First-principles data

| formula | space group | method | nearest-neighbour Al–S distance [angstrom] | nearest-neighbour Ag–S distance [angstrom] |
|---|---|---|---|---|
| AgAlS2 | P3m1 | DFT-r2SCAN | 2.38 | 2.42 |